Simulation summary

Si(OCH₃)₄ + SiH₂Cl₂ → SiCl(OCH₃)₃ + SiH₂ClOCH₃ (gas-phase ligand exchange); ωB97X-D3(BJ); ΔrS(298 K, 1 bar) 12.6 J/(mol K); ΔZPE of reaction 0.6 kJ/mol
the gas-phase reaction Al(CH3CH(CH3)O)(N(CH3)2)2 → Al(CH3CH(CH2)O)(N(CH3)2) + HN(CH3)2; optB88-vdW//PBE0-D3(BJ) (remark: the same calculation in ωB97M-V missed its lab check on main-group barriers; the saddle lies below the separated products); ΔH‡ at 298 K for one step 149.1 kJ/mol
rutile TiO2 with 1 Sc for Ti and 1 interstitial H in 8 formula units, lowest arrangement found, stress-free, space group P1; HSE06 on r²SCAN+rVV10 geometries (remark: not checked against measurements); computed VBM–CBM gap 3.71 eV
amorphous Ga₂O₃ with one O atom replaced by F, for EF at the conduction band minimum and ½F₂ and ½O₂ reservoirs, at the oxygen site formerly bound to gallium at 1.90, 1.90 and 1.98 Å; HISS (remark: a learned potential made the glass; not checked against measurements; one site in one model); ΔEf (charge +1) 0.84 eV; ΔEf (charge -1) 0.17 eV
formation of surface-bound Al(Me-amd) and C₂H₅ species from adsorbed Al(Me-amd)(C₂H₅) on the Al/Ir-terminated (110) facet of IrAl, Me-amd: N,N'-dimethylacetamidinate; harmonic transition-state theory on optB88-vdW//rev-vdW-DF2 (remark: the same calculation in rev-vdW-DF2 missed its lab check on barriers; an earlier saddle may be higher); base-10 logarithm of the forward reaction rate constant in s⁻¹ at 200 °C 10.4; base-10 logarithm of the forward reaction rate constant in s⁻¹ at 300 °C 11.2; base-10 logarithm of the forward reaction rate constant in s⁻¹ at 400 °C 11.7; log10 of the reverse rate coefficient in s⁻¹ per surface site at 300 °C, for unit coverages of the reacting species 6.3
a-SiO₂, reaction Si-O + H2 → Si-H + H-O of one molecule with one Si-O bond, for the bond with the lowest-energy transition state found; rev-vdW-DF2 on r²SCAN+rVV10 geometries (remark: barely checked against measurements; a learned potential made the glass; probably about 0.2 eV too low, to judge by coupled cluster on molecules); activation barrier ΔE‡ referenced to the molecule's most stable precursor state at the bond 1.89 eV
BBB(a) → B2(a) + B(a) on the Si-terminated (101̄2) face of NbSi₂; rev-vdW-DF2 (remark: the saddle has no imaginary mode on a rigid slab; the surface itself rearranges); r‡(B–B), breaking bond 2.65 Å; net Bader charge of the adsorbate at the transition state -3.13 e; zero-point energy correction to the forward activation energy -0.01 eV
amorphous In-Ga oxide (In:Ga = 3:1), In atom (bonded to 5 O; to 6 O without the defect; 3.50 Å from the defect) at interstitial H (charge -1; as H on metal; nearest metals In at 1.8 Å, In at 2.0 Å, Ga at 2.4 Å, In at 2.9 Å and In at 3.5 Å); r2SCAN meta-GGA (remark: not checked against measurements; a learned potential made the glass; usually not the lowest form at this charge; includes a lasting rearrangement of the glass; without the cell's charged background, about 0.2 eV higher per unit of positive charge; with the core hole its sign may differ); In 1s XPS binding energy shift (initial-state approximation) referenced to the mean of all In sites in the defect-free film -0.36 eV; ΔEB(In 1s, initial state) with respect to the same site in the defect-free cell -0.05 eV
gaseous Mo(NtBu)2(OH), name: bis(tert-butylimido)(hydroxo)molybdenum; binary-encounter-Bethe (BEB) theory on Hartree-Fock orbitals with an ωB97M-V threshold (remark: not checked against measurements; Hartree-Fock's electronic state may differ from DFT's); total EI cross section (8 eV) 0.0467 Å²; total EI cross section (10 eV) 0.320 Å²; total EI cross section (12 eV) 0.987 Å²; total EI cross section (15 eV) 3.17 Å²; total EI cross section (20 eV) 9.58 Å²; total EI cross section (30 eV) 19.4 Å²
Ru(c-CH₂CHCHCHCHCH)(C₆H₆)* → Ru(C₆H₆)* + c-CH₂CHCHCHCHCH* on Ru(101̄5); harmonic transition-state theory on rev-vdW-DF2 (remark: this method missed its lab check on barriers); base-10 logarithm of the forward reaction rate constant in s⁻¹ at 200 °C 7.7; base-10 logarithm of the forward reaction rate constant in s⁻¹ at 300 °C 8.7; base-10 logarithm of the forward reaction rate constant in s⁻¹ at 400 °C 9.4; log10 of the reverse rate coefficient in s⁻¹ per surface site at 300 °C, for unit coverages of the reacting species 4.0
gas-phase reaction TeH(tBu) → Te + isobutane; transition-state theory on PBE0-D3(BJ) (remark: not checked against measurements; the products need a change of spin); common logarithm of the unimolecular rate coefficient in the high-pressure limit (s⁻¹), 200 °C -4.3; common logarithm of the unimolecular rate coefficient in the high-pressure limit (s⁻¹), 300 °C -1.2; common logarithm of the unimolecular rate coefficient in the high-pressure limit (s⁻¹), 400 °C 1.0
hydroxylated (1̄11) surface of monoclinic ZrO₂, with 4.5 bridging OH groups per nm², tricarbonyl(trimethylenemethane)ruthenium adsorbed on a full inhibitor layer of acetic acid (bound by AcOH + OH* → C2H3O2* + H2O; 4.5 per nm²), 1.33 nm² slab cell, gas phase at 10 Pa; transition-state theory on ωB97M-V//r²SCAN+rVV10 (remark: not checked against measurements; with estimated vibrations); lg θeq for molecular adsorption at 250 °C, with no reactions considered -6.1
CH₃NC* dissociation to CH₂NC* + H* at the (110) surface of tungsten; optB88-vdW//rev-vdW-DF2 (remark: the same calculation in rev-vdW-DF2 missed its lab check); intrinsic activation energy of the surface step, from the adsorbed reactant 0.95 eV
AlHMe2 adsorbed on Si0.5Ge0.5(100)-(2×1), with one H on each dimer atom, not dissociated, surface concentration 0.82E14 cm-2; r²SCAN+rVV10 (remark: one random arrangement of the alloy); sum of the net atomic Bader charges over the adsorbate 0.03 e; adsorption-induced vacuum level shift 0.04 eV
gas-phase reaction BMe2Cl → BMeCl + Me; PBE0-D3(BJ) (remark: not checked against measurements); bond-breaking enthalpy at 298 K 427.8 kJ/mol; ΔS_rxn at 298 K and 1 bar 171 J/(mol K)
SiCl₃⁻ formation from B(SiCl₃)Cl₂ by gas-phase DEA with loss of neutral BCl₂; PBE0-D3(BJ)//ωB97X-D3(BJ) (remark: not checked against measurements); thermodynamic threshold (T = 0 K) 0.80 eV
removal of one neutral CO fragment from the free RuI(CO)₄⁻ ion to leave RuI(CO)₃⁻; ωB97M-V//ωB97X-D3(BJ) (remark: not checked against measurements); energy of dissociation at 0 K 1.02 eV
F_O defect in a-In-Ga-Zn-O with a cation ratio of In:Ga:Zn = 1:3:6, charge -1, as a fluoride ion, with two electrons trapped near it, with F bonded to Zn at 1.99 Å, Zn at 2.03 Å, Zn at 2.37 Å; r2SCAN meta-GGA (remark: a learned potential made the glass; in a larger cell the conduction band may take its electrons); maximum harmonic wavenumber ν̃_max of the defect atoms, host held fixed 372 cm^-1; atoms-in-molecules (AIM) charge on that fluorine atom -0.79 e
Co_Mo at the (112)[11̄0] symmetric tilt grain boundary in C11b MoSi₂, solute coverage of one atom per 0.82 nm²; GGA-PBEsol (remark: not checked against measurements); Rice-Wang change in work of separation per solute atom, solute left in its as-cleaved position (negative if embrittling) -1.43 eV
Cr_Te in free-standing monolayer 2H-MoTe₂; r²SCAN+rVV10 + spin-orbit coupling (remark: such values missed their lab check); trap level Et − Ev (0/+1) -0.08 eV; donor ionization energy (0/+1) 1.12 eV; ε(+1/0) vs. vacuum -5.02 eV; acceptor ionization energy (-1/0) 0.55 eV; trap depth Ec − Et (-1/0) 0.48 eV; ε(0/-1) vs. vacuum -4.39 eV
beta-brass (CuZn) (space group Pm-3m), r2SCAN structure; LAK + Boltzmann transport with a constant relaxation time (remark: the same calculation in r2SCAN missed its lab check on Hall coefficients for a constant mean free path); weak-field ordinary Hall coefficient at 295 K 0.160 ×10⁻¹⁰ m³/C
gaseous RhF2(OH), name: difluoro(hydroxo)rhodium; r²SCAN-D4//ωB97X-D3(BJ) (remark: not checked against measurements); vertical ionization energy 10.44 eV; vertical electron affinity EA_v 2.16 eV; adiabatic electron affinity 2.66 eV; vertical photodetachment energy of the anion 3.15 eV
the gas-phase dissociative electron attachment e⁻ + SiH3(NHtBu) → SiH3 + NHtBu⁻; ωB97M-V//ωB97X-D3(BJ) (remark: not checked against measurements); thermodynamic threshold (T = 0 K) 3.42 eV
amorphous InGaZnO₄, O atom (bonded to 2 In, 1 Ga and 1 Zn; 3.31 Å from the defect) at an O vacancy holding two H (charge 0; as two H on metals; the missing O was bonded to 3 In and 1 Ga; nearest metals Ga at 1.7 Å, In at 2.1 Å, In at 2.3 Å, In at 2.6 Å and Zn at 3.4 Å); r2SCAN meta-GGA (remark: not checked against measurements; a learned potential made the glass; with the core hole its sign may differ); O 1s XPS binding energy shift (initial-state approximation) referenced to the mean of all O sites in the defect-free film -0.33 eV; ΔEB(O 1s, initial state) with respect to the same site in the defect-free cell 0.11 eV
amorphous indium gallium zinc oxide with an atomic ratio of In:Ga:Zn = 3:1:2, Zn atom (bonded to 5 O; 3.97 Å from the defect) at interstitial H (charge -1; as H on metal; nearest metals In at 1.7 Å, Ga at 1.9 Å, Zn at 2.9 Å, Ga at 3.0 Å and Ga at 3.2 Å); HSE06 on r²SCAN geometries (remark: such values missed their lab check; a learned potential made the glass; usually not the lowest form at this charge); ⁶⁷Zn quadrupole coupling C_Q (eQV_zz/h) 13.2 MHz
the reactant complex of the gas-phase abstraction HfF4 + CH3 → HfF3 + CH3F, doublet; r²SCAN-D4//ωB97X-D3(BJ) (remark: not checked against measurements; strong spin-orbit coupling is left out); H − H(separated reactants) at 298 K -22.2 kJ/mol
gas-phase reaction MoCp2 + HOSiH2OSiH2OH → MoH(OSiH2OSiH2OH)Cp2, second reactant: a molecular model of a pair of neighbouring silanols; surface modeled: silica; r²SCAN-D4//ωB97X-D3(BJ) (remark: not checked against measurements; a proton relay through the neighboring OH wasn't searched, and can be far lower); enthalpy barrier at 298 K with respect to the free reactants on the triplet potential energy surface 40.0 kJ/mol
substitutional F on the O site at the 180° (112̄0) domain wall of LiNbO₃ (R3c), Y wall, q = +1, defect at rhombohedral fractional coordinates (0.25, 0.625, 0.875) of the non-polar parent, wall area per defect 82 Å²; HSE06 on r²SCAN+rVV10 geometries (remark: not checked against measurements; uncorrected for its images' field, which can attract the wall); easier-direction activation barrier for a domain-wall step across the defect 0.070 eV; activation energy for the domain wall to step through the defect (harder direction) 0.194 eV; overall DW propagation barrier across the defect site (easier direction) 0.266 eV; maximum cumulative energy rise as the domain wall passes the defect, harder direction 0.283 eV
Cl_O defect in a-In-Ga-Zn-O with a cation ratio of In:Ga:Zn = 1:1:4, in place of an O atom that had two Ga neighbors at 1.85 and 1.85 Å and one Zn neighbor at 1.92 Å; r2SCAN meta-GGA (remark: a learned potential made the glass; not checked against measurements; one site in one model); ΔE_rxn of O vacancy filling (½Cl₂ reference, charge 0 → +1, EF = EC, negative when favored) -2.10 eV; ΔE_rxn of O vacancy filling (½Cl₂ reference, charge +2 → +1, EF = EC, negative when favored) -2.01 eV
Si–N scission of a water-solvated silicon nitride cluster (Si(NH₂)(OH)₂-N(SiH₃)₂) by HF in combination with the H₃O⁺ cation, microsolvated by 3 additional H2O, c(preassociated etchant) = 1 mol/L, associative path; r²SCAN-D4/SMD//B3LYP-D4 (remark: this method missed its lab check); ΔGRC relative to isolated reactants (T = 25 °C) -19.1 kJ/mol; relative Gibbs energy of TS1 (Si-F bond forming and H transfer, 25 °C, separated reactants taken as zero) -7.3 kJ/mol; relative free energy ΔG of the adduct IM1 at 25 °C (separated reactants taken as zero) -43.6 kJ/mol; G(TS2) − G(separated reactants) for H transfer at 25 °C -20.4 kJ/mol; G(INT2, adduct) − G(separated reactants) at 25 °C -48.2 kJ/mol; TS3 free energy vs. free reactants (Si-N bond rupture, 25 °C) -36.0 kJ/mol
gaseous CH2SiH3, name: silylmethyl radical; ωB97M-V//ωB97X-D3(BJ); C 2p character of the excess-electron orbital in the relaxed anion 82 %; H 1s character of the excess-electron orbital in the relaxed anion 11 %; root-mean-square radius of the excess electron's orbital at the optimized anion geometry 1.6 Å
clean Mo(110), reaction [C5H7O2]* + Hf(NMe2)4 → NMe2* + [C5H7O2]Hf(NMe2)3* (Hf(NMe2)4 = tetrakis(dimethylamido)hafnium) at a full inhibitor layer of acetylacetone (enol) (bound by Hacac → C5H7O2* + ½ H2; 3.3 per nm²), less one molecule per cell,, slab cell with a surface area of 1.54 nm²; r²SCAN+rVV10 (remark: the reference layer relaxed to a lower form); transition-state Hf–O distance (reacting atoms) 3.07 Å; transition-state Hf–N distance (reacting atoms) 2.28 Å; transition-state N–Mo distance (reacting atoms) 2.93 Å